At the RPBE//rev-vdW-DF2 level, the reaction Rh(acac)(cod)* → Rh(cyclo[CH2CH2CHCHCH2CHCHCH])(acac)* + H* on Rh(211) precovered with 1.1 acac per nm² (1.78 nm² cell, acac: acetylacetonate, cod: 1,5-cyclooctadiene) shows an ETS relative to the gas-phase reactant of 0.97 eV.
At the optB88-vdW//rev-vdW-DF2 level, the reaction O2* → 2 O* on Ir(111) precovered with 7.8 CO per nm² (1.03 nm² cell) (remark: the same calculation in rev-vdW-DF2 missed its lab check on clean surfaces' barriers; any barrier to entering the layer is left out) shows an ETS relative to the gas-phase reactant of -1.20 eV.
At the RPBE//rev-vdW-DF2 level, the surface reaction SiH3Cl_ad → SiH3_ad + Cl_ad on Si-terminated NbSi2(10-12) in the presence of 16.3 coadsorbed F per nm² (lateral cell area: 1.53 nm²) (remark: the layer has a lower arrangement that the search missed; the barrier may be too high, as the path starts above the reactants' lowest state; the saddle has no imaginary mode on a rigid slab; the surface itself rearranges; the layer rearranges into a higher form than its reference, and a lower one may exist; may include a further rebuilding of the surface) shows an ETS relative to the gas-phase reactant of 4.69 eV.
At the rev-vdW-DF2 level, the reaction Ru(chd)(CO)3* → Ru(CO)3* + chd* on Ru(10-15) precovered with 5.9 O per nm² (1.69 nm² cell, chd: 1,3-cyclohexadiene) (remark: this method missed its lab check on clean surfaces' barriers; the barrier may be far too high, as the path may not begin at the reactant's lowest pose; the layer rearranges into a higher form than its reference, and a lower one may exist; the search may have missed a lower arrangement of the layer; DFT didn't follow the whole path) shows an ETS relative to the gas-phase reactant of -1.03 eV.
At the optB88-vdW//rev-vdW-DF2 level, the reaction Al(C2H5)2(Cp)* → Al(C2H5)2* + (Cp)* on Al-terminated Ni2Al3(10-11) (remark: the same calculation in rev-vdW-DF2 missed its lab check; the barrier may be too low, as DFT didn't follow the whole path) shows an ETS relative to the gas-phase reactant of -1.77 eV.
According to r2SCAN+rVV10//rev-vdW-DF2, the reaction Mo(CH2CHCH2)Cp(CO)2* → Mo(cyclo[CCHCHCHCH])(CH2CHCH2)(CO)2* + H* on Mo(321) (remark: the same calculation in rev-vdW-DF2 missed its lab check) has an ETS relative to the gas-phase reactant of -5.41 eV.
At the r2SCAN+rVV10//rev-vdW-DF2 level, the reaction Ru(dmbd)(CO)3* → Ru(dmbd)(CO)2* + CO* on Al-terminated RuAl(100) precovered with 22.3 Ru per nm² (1.61 nm² cell, dmbd: 2,3-dimethylbutadiene) (remark: the same calculation in rev-vdW-DF2 missed its lab check on clean surfaces' barriers; may include the slab's own magnetism; the search may have missed a lower arrangement of the layer) shows an ETS relative to the gas-phase reactant of -5.37 eV.
According to RPBE//rev-vdW-DF2, acetylacetonate deligation of adsorbed Al(acac)(CH3)2 to Al(CH3)2* + acac* on the Pt(111) surface (acac: acetylacetonate) (remark: a reactant or product has no intact minimum; further bonds break past the saddle) has an ETS relative to the gas-phase reactant of 1.06 eV.
At the r2SCAN+rVV10//rev-vdW-DF2 level, the surface reaction AlI3* → AlI2* + I* on IrAl (110), Al/Ir-terminated, carrying 4.9 I per nm² beforehand (lateral cell area: 1.02 nm²) (remark: the same calculation in rev-vdW-DF2 missed its lab check on clean surfaces' barriers; any barrier to entering the layer is left out) shows an ETS relative to the gas-phase reactant of -0.40 eV.
At the optB88-vdW//rev-vdW-DF2 level, the reaction Co(acac)2* → Co(acac)* + acac* on Co/Si-terminated CoSi(100) precovered with 14.1 Si per nm² (1.56 nm² cell, acac: acetylacetonate) (remark: the same calculation in rev-vdW-DF2 missed its lab check on clean surfaces' barriers; the surface itself rearranges; DFT didn't follow the whole path) shows an ETS relative to the gas-phase reactant of -1.74 eV.
At the RPBE//rev-vdW-DF2 level, the surface reaction SiH4_ad → SiH3_ad + H_ad on Si-terminated CoSi2(111) in the presence of 9.9 coadsorbed Cl per nm² (lateral cell area: 1.12 nm²) (remark: the layer has a lower arrangement that the search missed; the surface itself rearranges; the layer rearranges into a higher form than its reference, and a lower one may exist; may include a further rebuilding of the surface) shows an ETS relative to the gas-phase reactant of 2.13 eV.
At the rev-vdW-DF2 level, the surface reaction SiH2I2_ad → SiHI2_ad + H_ad on Si-terminated TaSi2(10-12) in the presence of 15.7 coadsorbed F per nm² (lateral cell area: 1.53 nm²) (remark: this method missed its lab check on clean surfaces' barriers; the layer has a lower arrangement that the search missed; the surface itself rearranges; the layer rearranges into a lower form than its reference; the search may have missed a lower arrangement of the layer; may include a further rebuilding of the surface) shows an ETS relative to the gas-phase reactant of 0.67 eV.
At the RPBE//rev-vdW-DF2 level, the reaction Mo((CH3)3CN)2(N(CH3)2)2* → Mo((CH3)3CN)(N(CH3)2)2* + (CH3)3CN* on Si-terminated tetragonal MoSi2(112) precovered with 19.4 Mo per nm² (lateral cell area: 1.65 nm²) (remark: only an estimate, as no saddle converged) shows an ETS relative to the gas-phase reactant of -1.57 eV.
According to rev-vdW-DF2, the reaction AlI* → Al* + I* on Al/Rh-terminated RhAl(110) precovered with 7.9 P per nm² (1.01 nm² cell) (remark: this method missed its lab check on clean surfaces' barriers; the layer has a lower arrangement that the search missed; the surface itself rearranges; counts from the reactant's rearranged layer; the search may have missed a lower arrangement of the layer) has an ETS relative to the gas-phase reactant of -0.94 eV and a ΔΔE_TS (covered − clean, each vs. gas phase) of 1.72 eV.
According to r2SCAN+rVV10//rev-vdW-DF2, the reaction ScCp2Cl* → ScCpCl* + (Cp)* on Al/Sc-terminated Al3Sc(111) precovered with 10.3 Sc per nm² (lateral cell area: 2.03 nm²) (remark: the same calculation in rev-vdW-DF2 missed its lab check on clean surfaces' barriers; may include the slab's own magnetism; the program warned about an electronic state; DFT didn't follow the whole path) has an ETS relative to the gas-phase reactant of -2.92 eV.
According to RPBE//rev-vdW-DF2, the fragmentation of adsorbed WOF4 into adsorbed WOF3 and one fluorine adatom on the Si-terminated (112) face of tetragonal WSi2 with silicon predeposited at an areal density of 14.5 atoms/nm² (lateral cell area: 1.24 nm²) (remark: the search may have missed a lower arrangement of the layer) has an ETS relative to the gas-phase reactant of 0.48 eV.
According to RPBE//rev-vdW-DF2, the reaction Al(CH3)3* → Al(CH3)2* + CH3* on Al-terminated Al3Ti(110) precovered with 8.6 Br per nm² (1.4 nm² cell) (remark: the layer has a lower arrangement that the search missed; the surface itself rearranges; counts from the reactant's rearranged layer; the top may be too high, as its layer is in a higher form than the reactant's; may include a further rebuilding of the surface; any barrier to entering the layer is left out) has an ETS relative to the gas-phase reactant of 1.35 eV.
At the RPBE//rev-vdW-DF2 level, the reaction Rh(CH2CHCH2)(CO)2* → Rh(CO)2* + CH2CHCH2* on Si-terminated MnP-type RhSi(011) (axes b < a < c) precovered with 7.6 I per nm² (lateral cell area: 1.58 nm²) (remark: the surface itself rearranges; the layer rearranges into a higher form than its reference, and a lower one may exist; only an estimate, as no saddle converged) shows an ETS relative to the gas-phase reactant of 4.45 eV.
According to rev-vdW-DF2, the reaction Ni(CH2CHCH2)(Cp)* → Ni(CH2CHCH)(Cp)* + H* on Ni/Si-terminated NiSi(111) precovered with 2.6 N(CH3)2 per nm² (lateral cell area: 1.16 nm²) (remark: this method missed its lab check on clean surfaces' barriers; the layer rearranges into a higher form than its reference, and a lower one may exist; the barrier may be too low, as DFT didn't follow the whole path; any barrier to entering the layer is left out) has an ETS relative to the gas-phase reactant of -0.06 eV.
According to rev-vdW-DF2, the reaction Pt(CH3)3(Cp)* → Pt(CH3)2(Cp)* + CH3* on Si-terminated PtSi(011) (axes b < a < c) precovered with 2.5 H per nm² (lateral cell area: 1.58 nm²) (remark: this method missed its lab check on clean surfaces' barriers; any barrier to entering the layer is left out; only an estimate, as no saddle converged) has an ETS relative to the gas-phase reactant of -0.29 eV.